Computed values

With MS2, we obtain for stage-1 LiC$_{6}$(10$\bar{1}$0) surface (11.2 Å film) (remark: doubtful: it includes the strain energy of another functional's geometry) a γ$_{surf}$ of 4.14 J/m2.
With PET-OMat-S (machine-learned potential), we obtain for rhombohedral Ga$_{2}$Al$_{3}$PSb$_{4}$(11$\bar{2}$0) surface (R3m) (4.2 Å film) a γ$_{surf}$ of 0.41 J/m2.
With MACE-MPA-0 (machine-learned potential), we obtain for the (11-20) surface of TaMoC2 (P-6m2) (8.9 Å film) a γ$_{surf}$ of 2.83 J/m2.
With WC, we obtain for cubic MnZn(110) surface (Pm$\bar{3}$m) (17.0 Å film) (remark: not the ground state; doubtful: it includes the strain energy of another functional's geometry) a γ$_{surf}$ of 1.84 J/m2.
Calculations on B1 sodium fluoride(001) surface (4.5 Å film) with LDA yield a γ$_{surf}$ of 0.40 J/m2.
With PBE, we obtain for trigonal NbGaC$_{2}$(11$\bar{2}$0) surface (P$\bar{3}$m1) (5.3 Å film) (remark: doubtful: it includes the strain energy of another functional's geometry) a γ$_{surf}$ of 1.73 J/m2.
Calculations on the (010) surface of HfPtSi (Pnma) (3.9 Å film) with LDA (remark: doubtful: it includes the strain energy of another functional's geometry) yield a γ$_{surf}$ of 2.43 J/m2.
Calculations on orthorhombic W$_{2}$MoSi$_{6}$(100) surface (Fmmm) (9.1 Å film) with SevenNet-0 (machine-learned potential) yield a γ$_{surf}$ of 1.26 J/m2.
With PET-OMat-S (machine-learned potential), we obtain for monoclinic CoNiCu(100) surface (C2/m) (18.3 Å film) a γ$_{surf}$ of 2.22 J/m2.
With PBE, we obtain for the (110) surface of ScInN2 (P4/mmm) (4.5 Å film) (remark: doubtful: it includes the strain energy of another functional's geometry) a γ$_{surf}$ of 0.79 J/m2.
With PBE+D4, we obtain for rocksalt lutetium monoselenide(110) surface (Fm$\bar{3}$m) (4.0 Å film) (remark: doubtful: it includes the strain energy of another functional's geometry) a γ$_{surf}$ of 1.07 J/m2.
Calculations on the (11-20) surface of wurtzite AlP (P63mc) (11.6 Å film) with rSCAN (remark: doubtful: it includes the strain energy of another functional's geometry) yield a γ$_{surf}$ of 0.95 J/m2.
Calculations on the (10-11) surface of Au2In3Sn (R-3m) (8.0 Å film) with PBEsol yield a γ$_{surf}$ of 0.71 J/m2.
With PBEsol, we obtain for a (010) slab of modderite (cobalt arsenide) (3.4 Å film) a γ$_{surf}$ of 0.89 J/m2.
Calculations on rhombohedral InGaNSb(11$\bar{2}$0) surface (R3m) (9.7 Å film) with PBEsol+D3(BJ) (remark: doubtful: it includes the strain energy of another functional's geometry) yield a γ$_{surf}$ of 0.62 J/m2.
With PET-MAD-S 1.6 (machine-learned potential), we obtain for the (110) surface of B2 CoAl (Pm-3m) (10.1 Å film) a γ$_{surf}$ of 2.42 J/m2.